SrBa2Te3 (P-3m1) was studied in HSE06, where its average volume per atom equals 41.5 Å³ per atom. ScNi2Pt2Au (Imm2) was studied in OFR2, where its average DOS within approximately ±0.2 eV of the Fermi level equals 0.792 states/eV per atom. Within r²SCAN, K2Sc2O2TeS (Pmm2) (in the unit cell of K2Ga2O2TeS) is found to have an average DOS within approximately ±0.2 eV of the Fermi level of 0.233 states/eV per atom. SrCu2SnSb2 (P-3m1) was studied in PET-MAD-S 1.6 (machine-learned potential), where its G_Hill equals 25.26 GPa, its VRH-averaged elastic modulus E equals 65.40 GPa, its elastic tensor component C11 equals 102.9 GPa, its elastic tensor component C12 equals 54.51 GPa, its elastic tensor component C13 equals 30.77 GPa and its elastic tensor component C33 equals 64.22 GPa. Within PBEsol+SOC, ZrMnPt2 (P4/mmm) is found to have an average DOS within approximately ±0.2 eV of the Fermi level of 0.584 states/eV per atom, a max. atomic spin moment ms of 2.934 μB and a magnitude of the largest atomic orbital magnetic moment of 0.035 μB. MnPt2PdCo2 (P4mm) was studied in PBEsol (remark: doubtful), where its near-EF spin polarization equals 8.40 %, its magnetocrystalline anisotropy energy (positive for an easy axis) equals 0.515 meV atom⁻¹ and its uniaxial magnetocrystalline anisotropy constant Ku (positive for easy axis) equals 6.367 MJ/m³. SrCaFeH6 (F-43m) was studied in HSE06, where its average volume per atom equals 10.4 Å³ per atom. Ge2Te5 (C2/m) (applied [100]–[010] shear of +5.4%) was studied in B3LYP (remark: doubtful), where its calculated minimum direct band gap equals 1.135 eV. Within MACE-MPA-0 (machine-learned potential), LiRuO3 (R3c) is found to have a G_Hill of 67.18 GPa, a VRH-averaged elastic modulus E of 174.4 GPa, an elastic tensor component C11 of 244.6 GPa, an elastic tensor component C12 of 89.97 GPa, an elastic tensor component C13 of 109.8 GPa and an elastic tensor component C33 of 190.6 GPa. Within PET-MAD-S 1.6 (machine-learned potential), Au5Ge (C2/m) (remark: doubtful) is found to have a frequency of the lowest Γ-point optical mode (negative values denote imaginary frequencies) of 18.81 cm^-1. Within PBEsol, Na2NiCl5 (I4mm) (remark: doubtful: it relaxed to a cell whose proportions differ from the given one's by over 8%) is found to have a harmonic average of the effective mass of holes over crystal directions of 1.389 m_e and a max. atomic spin moment ms of 0.649 μB. Sb4TeSe3Cl4 (P3m1) (-2.4% (0001) biaxial strain, out-of-plane dimension fixed) was studied in MACE-MPA-0+D3(BJ) (machine-learned potential), where its strain energy per atom equals 7.440 meV atom⁻¹ and its average in-plane stress (σxx + σyy)/2 (tensile > 0) equals -1.696 GPa.